* α-quartz SiO2 (P3221), Al on Si's site next to C on Si's site, charge -1: r2SCAN Q_O (Bader, single atom at r = 0.6 Å from the defect centre) -1.39 e, Q_O (Bader, single atom at r = 2.0 Å from the defect centre) -1.40 e, Q_O (Bader, single atom at r = 2.3 Å from the defect centre) -1.61 e, Q_O (Bader, single atom at r = 2.4 Å from the defect centre) -1.38 e, Q_O (Bader, single atom at r = 2.6 Å from the defect centre) -1.39 e, Q_O (Bader, single atom at r = 2.7 Å from the defect centre) -1.61 e
* wurtzite GaN (P63mc, hexagonal), vacancy-Ge pair (Vac_{N}–Ge_{Ga}), most stable configuration of each charge state: DD-r2SCAN (remark: not checked against measurements) lowest eigenvalue of the elastic dipole tensor in charge state 0 (positive for lattice expansion) -9.5 eV, intermediate principal elastic dipole component, charge 0 (sign convention: positive = expansive) -9.5 eV, highest principal component of the elastic dipole tensor, P_max (charge state 0, positive for expansion of the host) 14.6 eV
* hydroxylated monoclinic HfO2(-111), with 2.3 terminal OH and 2.3 bridging OH per nm², C atom (in C5H13O2Si; bonded to 3 H and C) of the adsorbed product of the step O-H* + Si(nPr)(OMe)3 → O-Si(nPr)(OMe)2* + MeOH, coverage 0.76 per nm²: HSE06 ΔSCF on r2SCAN+rVV10 geometries (remark: not checked against measurements; the product may have lower forms) core-level C 1s binding-energy shift (relative to C bonded to 3 H and C in gaseous Si(nPr)(OMe)3) -0.49 eV
* reaction Ru(EtCp)(dmpd)* → Ru(EtCp)* + dmpd* on Ru(0001) precovered with 5.0 H per nm², 1.59 nm² cell, dmpd: 2,4-dimethylpentadienyl: rev-vdW-DF2 (remark: the search may have missed a lower arrangement of the layer; DFT didn't follow the whole path) Ru-C bond length in the transition state (breaking bond) 2.16 Å, TS imaginary mode frequency with a frozen slab (absolute value) 146 cm⁻¹, net Bader charge of the adsorbate at the transition state 0.10 e, ZPE correction to the forward barrier -0.10 eV
* Bi interstitial in hydrogenated amorphous silicon carbonitride (a-SiCN:H, 39 at.% H), lowest-energy site per supercell, averaged over supercells: r2SCAN (remark: not checked against measurements; the glass is a bond-switching model; inside a band) (+3/+2) CTL above the VBM -0.44 eV
* AlCl adsorbate on Mo(111): detailed balance with unit sticking on rev-vdW-DF2 (remark: this method missed its lab check on binding energies; some starts fell apart, so it may be short-lived) log₁₀ of the desorption rate coefficient in s⁻¹ at 200 °C -20.7, log₁₀ of the desorption rate coefficient in s⁻¹ at 300 °C -14.3, log₁₀ of the desorption rate coefficient in s⁻¹ at 400 °C -9.9
* intermediate in the aqueous cleavage of the Si-O bond of Si(OH)3-OSO2OH (a cluster model of SiO2 in sulfuric acid) by water, 3 further explicit waters, in pure water, associative path; at this point: adduct: ωB97M-V/SMD//B3LYP-D4 Wiberg bond order between the central Si and the leaving O 0.55, IAO net charge q(Si) of the central atom 1.89 e, IAO charge on the leaving O -0.95 e
* polar orthorhombic (Pca21) ZrO2, (111) film at -2% biaxial strain, uniform polarization reversal with oxygen crossing the cation planes, through Pbcm: r2SCAN+rVV10 mean anion shift relative to the cation sublattice 0.655 Å, effective charge of an anion over its travel -2.02 e
* diffusion of an interstitial Al atom along the Σ5[001](310) symmetric tilt GB in NiAl (CsCl structure): RPBE (remark: not checked against measurements; the defect's lowest form includes an antisite, and might come apart) E_seg relative to the same defect in bulk NiAl (negative = bound) -4.06 eV
* gas-phase reaction BCl2(NMe2) → BHCl2 + MeN=CH2: PBE0-D3(BJ) (remark: not checked against measurements) Δ‡H at 298 K (one step) 267.2 kJ mol⁻¹, activation entropy ΔS‡ at T = 298 K and p = 1 bar for a single step 3 J/(mol K)
* gas-phase dissociation Ta(SiMe3)Cl4⁺ (rearranged) → TaCl4⁺ + SiMe3: ωB97M-V//ωB97X-D3(BJ) (remark: not checked against measurements) ΔE_diss(0 K) 2.28 eV
* In-substituted wurtzite AlN (8.33% cation-site substitution), (0001) growth plane, +1% biaxial strain, disorder represented by a single quasi-random Al44In4N48 supercell: r2SCAN+rVV10 V per cation 21.78 Å³, lattice parameter ratio c/a 1.580, average internal parameter u 0.3840, mean of the two in-plane normal stresses (positive in tension) 4.4 GPa
* an isolated pair of neutral Sb and Tl atoms, lowest electronic state found, relative to the separate atoms: scalar-relativistic Hartree-Fock (remark: not checked against measurements; lacks spin-orbit coupling, which matters here) interatomic potential energy U(r) at r = 1.2 Å 150.4 eV, interatomic potential energy U(r) at r = 1.3 Å 97.85 eV, interatomic potential energy U(r) at r = 1.4 Å 64.38 eV, interatomic potential energy U(r) at r = 1.5 Å 42.79 eV, interatomic potential energy U(r) at r = 1.6 Å 28.69 eV, interatomic potential energy U(r) at r = 1.8 Å 13.18 eV
* rutile TiO2 with 2 Al for Ti and 1 O vacancy in 16 formula units, lowest arrangement found, (110) film at -2% biaxial strain, space group Fmm2, the ideal rutile cell's axes a ≤ b: LDA (remark: the same calculation in r2SCAN+rVV10 missed its lab check; the rutile cell can't hold a distortion that may lower it; for one orientation of the dopants; the cell is polar, so this may be a frozen ferroelectric's response; r2SCAN+rVV10 missed a lab check of how strain shifts anatase's soft mode; undoped rutile TiO2 comes out much too soft) soft-mode frequency (E ∥ a) 98 cm⁻¹, b-axis soft-mode frequency 98 cm⁻¹, polar soft-mode frequency ωSM along c 75 cm⁻¹, fraction of the a-axis ionic permittivity due to the soft mode 0.25, relative contribution of the soft mode to the lattice dielectric constant along b 0.25, soft-mode share of the c-axis lattice permittivity 0.54
* non-crystalline In–Ga–Zn oxide with [In]:[Ga]:[Zn] = 5:1:6, Zn atom (bonded to 5 O; 2.79 Å from the defect) at interstitial H (charge +1; as a hydroxyl; nearest metals Zn at 2.6 Å, Zn at 2.6 Å, In at 2.6 Å, Zn at 2.8 Å and Zn at 2.8 Å): r2SCAN (remark: not checked against measurements; a learned potential made the glass; includes a lasting rearrangement of the glass; without the cell's charged background, about 0.2 eV higher per unit of positive charge; with the core hole its sign may differ) initial-state Zn 1s core-level shift (CLS) from the mean Zn binding energy in the defect-free film -0.20 eV, initial-state Zn 1s core-level shift (CLS) from the same atom's binding energy in the pristine structure -0.14 eV
* Al self-diffusion in bulk fcc Al: PBEsol (remark: the same calculation in r2SCAN missed its lab check) vacancy formation energy of Al 0.76 eV, Al self-interstitial atom formation energy 3.03 eV
* an isolated pair of neutral Y and Mo atoms, lowest electronic state found, spin-unrestricted: scalar-relativistic r2SCAN (remark: spin-contaminated, so the true ground state's may differ) net number of unpaired electrons at 0.35 Å 1, net number of unpaired electrons at 2.2 Å 3
* adsorbate-free Si(100) with buckled Si-Si dimers in a p(2×2) arrangement, C atom (bonded to O and S, and to Si of the surface) of intact adsorbed COS, adsorbate coverage of 0.85 per nm²: PBEsol ΔSCF on r2SCAN+rVV10 geometries (remark: not checked against measurements; partly dissociated, with a bond stretched by over 18%; less sure, as electrons probably drifted into a level that the hole pulls down) C 1s binding energy shift relative to C bonded to O and S in gas-phase COS -3.90 eV
* the reaction CHC(C)O* → CCO* + CH* on Rh(211) precovered with 16.9 O per nm², 1.07 nm² cell: harmonic transition-state theory on r2SCAN+rVV10//rev-vdW-DF2 (remark: the same calculation in rev-vdW-DF2 missed its lab check on clean surfaces' barriers; the surface itself rearranges; an adsorbed state may be short-lived; the layer rearranges into a lower form than its reference; the layer has a lower arrangement that the search missed; the energy of spin polarization is rev-vdW-DF2's; the layer rearranges into a higher form than its reference, and a lower one may exist; may include a further rebuilding of the surface; the layer is metastable; the slab's lower magnetic state isn't used) log10 of the site-normalized backward rate constant in s⁻¹ at unit coverages, 300 °C -2.5
* hafnon (HfSiO4), vacancy-vacancy pair (Vac_{O}–Vac_{Hf}), charge -3, spin 1/2, about Cs symmetry, nucleus: O with 1 Si at 1.63 Å and 2 Hf at 2.12 to 2.29 Å, 3.31 Å from the atom with the most spin, mean of 2 alike: HSE06 Fermi contact hyperfine coupling a_iso of ¹⁷O -2.80 MHz, electron–nuclear dipolar coupling constant T for ¹⁷O (A∥ = A_iso + 2T) -1.27 MHz, integrated spin magnetization in the atom's Voronoi volume 0.015 electrons, PAW-sphere p spin population of the atom 0.005 electrons
* amorphous In-Ga-O with In:Ga = 3:1, In atom (bonded to 6 O; 3.95 Å from the defect) at an O vacancy (charge +2; the missing O was bonded to 3 In; nearest metals In at 2.3 Å, In at 2.4 Å, In at 2.5 Å, In at 2.8 Å and Ga at 3.7 Å): r2SCAN (remark: such values missed their lab check, which had only other elements; a learned potential made the glass; the sign means little, as η is near 1) QCC C_Q for In-115 -104 MHz, η (EFG) 0.97
* CH3-covered Si-terminated CoSi2(111), A = 1.12 nm²: rev-vdW-DF2 (remark: not checked against measurements; the surface itself rearranges; the thin slab's top layer has slid) average chemisorption or physisorption energy per adsorbate at 8.1 per nm², negative if bound -2.49 eV, average chemisorption or physisorption energy per adsorbate at 9.0 per nm², negative if bound -2.28 eV, average chemisorption or physisorption energy per adsorbate at 9.9 per nm², negative if bound -2.10 eV
* H-terminated Si(001)-(2×1) apart from the reaction site, with one subsurface C atom directly below the reaction site, reaction Cl* + H* → HCl(g) (recombinative desorption) at neighbouring atoms of two dimers in one row (Si-Cl and Si-H), surface supercell of 2.36 nm²: transition-state theory on rev-vdW-DF2//r2SCAN+rVV10 (remark: r2SCAN+rVV10 missed its lab check on barriers; the products lie above the transition state; the saddle may be that of another motion) log10 of the rate coefficient for crossing the barrier, in s⁻¹, at 400 °C -7.0, log10 of the rate coefficient for crossing the barrier, in s⁻¹, at 600 °C -2.2, log10 of the rate coefficient for crossing the barrier, in s⁻¹, at 800 °C 0.7, log10 of the rate coefficient for crossing the barrier, in s⁻¹, at 1000 °C 2.8
* gaseous Cu(acac), name: (acetylacetonato)copper: B2GP-PLYP-D3(BJ)//ωB97X-D3(BJ) (remark: not checked against measurements) adiabatic electron affinity 0.27 eV, vertical detachment energy (VDE) of the anion 0.76 eV